SrPbZrTiO6 (space group Pm) | PW91 | computed direct gap E_g,dir: 2.885 eV